Computed values

* Ti(NH)Br$_{4}$* dissociation into TiBr$_{4}$* and NH* on the N/Ti-terminated TiN(100) surface: r²SCAN+rVV10//rev-vdW-DF2 (remark: this method puts whole depositions too far uphill) reaction energy (each species adsorbed separately) 0.34 eV
* reaction acac* → CH3C(O)CHC(CH2)O* + H* on Al-terminated θ-CuAl2(001), acac: acetylacetonate: rev-vdW-DF2 (remark: not checked against measurements; the surface itself rearranges) reaction energy (each species adsorbed separately) -0.05 eV